clean Ru(0001) vs. AlN(0001) with 75% of the surface Al atoms terminated by NH2 and 25% by NH3, initial uptake of tricarbonyl(trimethylenemethane)ruthenium after the inhibitor acetylacetone (enol) (100 Pa; a full layer wherever it stays), partial pressure of the precursor: 10 Pa; transition-state theory on optB88-vdW//r2SCAN+rVV10 (no better than guessing on published processes) (remark: r2SCAN+rVV10 missed its lab check on sticking probabilities; first steps on ideal surfaces, not a film's selectivity; this approach missed its lab check on selectivity; uptake on AlN may be too low; uptake on Ru(0001) is rough); log10 uptake rate on Ru(0001) minus log10 uptake rate on AlN at 150 °C: 7.6; log10 uptake rate on Ru(0001) minus log10 uptake rate on AlN at 250 °C: 5.9; log10 uptake rate on Ru(0001) minus log10 uptake rate on AlN at 350 °C: 4.8